Sr4MgZnSb4 (strontium magnesium zinc antimonide) in Cm by DD-PBE0 → computed band gap 0.9 eV
V-W compound V3W in Fm-3m by r²SCAN+SOC → computed band gap 0.0 eV